{"formula": "lithium zirconium rhodium germanide LiZrRhGe", "sg": "F-43m, no. 216", "xc": "PET-MAD-S 1.6 (machine-learned potential)", "formation energy [eV atom⁻¹]": -0.71}
{"formula": "MgTaCo2 intermetallic", "sg": "P4/mmm, no. 123", "xc": "r²SCAN", "total magnetic moment per atom [μ_B/atom]": 0.33}
{"formula": "chalcopyrite cadmium germanium arsenide", "sg": "I-42d, no. 122", "xc": "PET-MAD-S 1.6 (machine-learned potential)", "atomic volume [Å³/atom]": 25.3}
{"formula": "HgPd2Cu3 intermetallic", "sg": "P-3m1, no. 164", "xc": "r²SCAN", "electronic density of states near the Fermi level (within about 0.4 eV) [states/eV per atom]": 0.331, "highest phonon frequency at q = 0 for the cell used in the calculation [cm^-1]": 200.4}
{"formula": "Fr2K2OCl2", "sg": "I4/mmm, no. 139", "xc": "HSE06", "formation energy [eV atom⁻¹]": -1.58}
{"formula": "MgHgTe2", "sg": "C2/m", "xc": "PET-MAD-S 1.6 (machine-learned potential)", "formation energy [eV atom⁻¹]": -0.52}
{"formula": "Cd2AlPO2", "sg": "Cmc21", "xc": "PBEsol", "conduction-band effective mass [m0]": 0.13}
{"formula": "K2Cd2OSe2", "sg": "C2/m", "case": "-1.5% biaxial strain in the (010) plane", "xc": "PBEsol", "E_strained − E_unstrained [meV/atom]": 1.859, "mean in-plane normal stress in the tension-positive convention [GPa]": -0.814}
{"formula": "ScZr4 intermetallic", "sg": "I4/m, no. 87", "xc": "PBEsol", "lowest q = 0 optical phonon frequency ν_opt (minus sign if imaginary) [cm^-1]": 101.6, "phonon-limited basal-plane resistivity at room temperature [μΩ-cm]": 61.27, "phonon-limited resistivity along the c axis at room temperature [μΩ-cm]": 60.31, "λ_ep": 1.103, "electron MFP at room temperature [nm]": 1.614}
{"formula": "ZrRhCoAl intermetallic", "sg": "F-43m, no. 216", "xc": "HISS", "remark": "not the ground state", "calculated band gap E_g [eV]": 0.00}
{"formula": "Cd7Se2Te5", "sg": "C2/m, no. 12", "xc": "PBEsol", "ρ [g/cm³]": 7.312, "mean nearest-neighbour (NN) spacing [Å]": 2.867, "a-axis lattice constant [Å]": 13.94, "b-axis lattice constant [Å]": 4.131, "unit cell dimension c [Å]": 12.54, "lattice angle β of the conventional cell [degrees]": 95.46}
{"formula": "barium lanthanum yttrium oxide Ba3La3YO9", "sg": "R3, no. 146", "xc": "r²SCAN", "atomic volume [Å³/atom]": 19.2}